DFT results

1. HgMnTe₂ (R3m), (112̄0)-oriented surface, 4.5 Å film: GGA-PBE (remark: not the ground state) magnetic moment 1.25 μB per atom
2. ilmenite FeTiO₃: rSCAN magnetic moment 0.80 μB per atom
3. L21 SnFeRu₂, (1 1 0)-oriented surface, 4.3 Å film: GGA-PBEsol magnetic moment 0.69 μB per atom
4. MnBi2S4 (R-3m), sheet, 2 layers: WC magnetic moment 0.71 μB per atom
5. CoFe (Cmmm), (100) surface, 4.2 Å film: GGA-PBE magnetic moment 2.31 μB per atom
6. Co₂B (I4/mcm), (1 0 1)-oriented surface, 4.8 Å film: GGA-PBEsol magnetic moment 0.69 μB per atom
7. Co, film with its surfaces parallel to the (0001) planes, about 10 Å thick: GGA-PBE magnetic moment 1.61 μB per atom
8. monoclinic Cr₃Se₄, (0 0 1)-oriented surface, 11.4 Å film: GGA-PBEsol magnetic moment 1.43 μB per atom
9. VOBr (Pmmn), 2D sheet, 2 layers: r²SCAN+rVV10 magnetic moment 0.67 μB per atom
10. Ni, (1 1 1)-oriented surface, 6.0 Å film: WC magnetic moment 0.72 μB per atom
11. Ni3Fe, (111) film, about 8 Å thick, with Pt for the outermost Ni: AM05 magnetic moment 1.07 μB per atom
12. Fe₂B (I4/mcm), (1 0 1)-oriented surface, 4.8 Å film: GGA-PBEsol magnetic moment 1.36 μB per atom
13. Cs2MnH6 (Fm-3m): GGA-PBE magnetic moment 0.33 μB per atom
14. CdNiO2 (P3m1): DFT-LDA magnetic moment 0.47 μB per atom
15. Fe (Fm3̄m), (0 0 1)-oriented surface, 10.2 Å film: GGA-PBE magnetic moment 1.82 μB per atom
16. MnLi₆Cl₈ (Fm3̄m): RPBE magnetic moment 0.33 μB per atom
17. GaRu₃ (P6₃/mmc): DFT-LDA magnetic moment 0.00 μB per atom
18. PtNi, film with its surfaces parallel to the (100) planes, about 9 Å thick ({111} on the underlying cubic axes), with Cu for the outermost Pt: DFT-LDA magnetic moment 0.35 μB per atom
19. Au₄Mn (I4/m), (1 1 0)-oriented surface, 4.6 Å film: r²SCAN magnetic moment 0.90 μB per atom
20. L11 CuNi (R3̄m), (101̄0)-oriented surface, 5.0 Å film: AM05 magnetic moment 0.20 μB per atom
21. VCr₂Te₄ (C2/m), (0 0 1)-oriented surface, 6.1 Å film: GGA-PBE magnetic moment 0.75 μB per atom
22. V2CO2 (I-4m2): DFT-LDA magnetic moment 0.09 μB per atom
23. NiIr₂, film with its surfaces parallel to the (0001) planes, about 13 Å thick ({111} on the underlying cubic axes), with Ru for the outermost Ir: GGA-PBE (remark: doubtful) magnetic moment 0.11 μB per atom
24. IrCo (C2/m), (001) surface, 12.9 Å film: RPBE magnetic moment 0.80 μB per atom